Simulation summary

MnW5Si2 (P-4m2) / RPA@PBEsol (remark: doubtful: it includes the strain energy of another functional's geometry) / E_mix (ref. Mn3Si and W3Si, both Pm-3n) 27.85 meV/atom